DFT results

Crystal; Space group; System; Theory; Remark; Result
UCuAs2; P4/nmm; -; r2SCAN; doubtful: it includes the strain energy of another functional's geometry; ΔEf -0.66 eV per atom
Au2CuSn4; C2/m; neutral Sn interstitial, 28-atom cell; r2SCAN; -; DOS near EF (about ±0.4 eV) 0.364 states/eV per atom
CoNiAs; F4̄3m, No. 216; (1 1 0) slab, 9.5 Å film; HSE06; -; theoretical electronic band gap 0.00 eV
rock-salt PbPo; -; (0 0 1) slab, 6.6 Å film; PET-MAD-S 1.6 (machine-learned potential); -; surface energy per unit area 0.14 J/m^2
CdAlSbS; R3m, No. 160; -; PBEsol; -; lowest ω_opt(Γ) (< 0 if imaginary) 46.02 1/cm
K2HOCl; P21/m; (100) surface, 12.1 Å film; HSE06; -; "slab thickness between the outermost nuclei 9.987 Å; minimum atomic pair distance r_min 0.961 Å"
RbK₃C₄O₄; Amm2, No. 38; -; SevenNet-0 (machine-learned potential); -; ΔEf -0.97 eV per atom
CaZn₂Al₂; I4/mmm, No. 139; (1 0 0) slab, 8.2 Å film; LDA; -; workfunction 4.09 eV